{"formula": "ZrGeO4", "sg": "#88", "case": "B_Ge, substitution level 1/8", "xc": "r²SCAN+rVV10", "total magnetization of the cell [μB]": 1, "largest local spin magnetic moment μ_spin [μB]": 0.178}
{"formula": "Rb2ZnAsH", "sg": "#11", "case": "V_H^{0}, cell size N_atoms = 30", "xc": "GGA-PBEsol", "total magnetization of the cell [μB]": 1, "largest local spin magnetic moment μ_spin [μB]": 0.078}
{"formula": "tetragonal SrTiO3", "case": "Re_Sr, substitution level 1/8", "xc": "GGA-PBEsol", "remark": "doubtful: the moment doesn't fit the electron count, so bands are partly filled on this k-mesh", "total magnetization of the cell [μB]": 2.562, "largest local spin magnetic moment μ_spin [μB]": 1.177}
{"formula": "UScS3", "sg": "#63", "case": "Cd_Sc, substitution level 1/6", "xc": "HISS", "total magnetization of the cell [μB]": 16.5, "largest local spin magnetic moment μ_spin [μB]": 2.509}
{"formula": "Ac2SiBr2", "case": "Si_Br^{0} in a sheet, cell size N_atoms = 35", "xc": "GGA-PBEsol", "remark": "doubtful", "total magnetization of the cell [μB]": 1.001}
{"formula": "monoclinic NiWO4", "case": "Ti_W, substitution level 1/4", "xc": "PBEsol+SOC", "remark": "not the ground state", "total magnetization of the cell [μB]": 6.002, "largest local spin magnetic moment μ_spin [μB]": 1.338, "maximum absolute site-resolved orbital moment m_orb [μB]": 0.129}
{"formula": "Mg3GaAlN4", "sg": "#9", "case": "V_Mg^{0} (site 3 of 3), cell size N_atoms = 36", "xc": "GGA-PBEsol", "remark": "doubtful: the moment doesn't fit the electron count, so bands are partly filled on this k-mesh", "total magnetization of the cell [μB]": 0.740, "largest local spin magnetic moment μ_spin [μB]": 0.097}
{"formula": "Sc2InAl3N6", "sg": "#25", "case": "Cd_Al (site 3 of 3), substitution level 1/12", "xc": "r2SCAN meta-GGA", "total magnetization of the cell [μB]": 1, "largest local spin magnetic moment μ_spin [μB]": 0.181}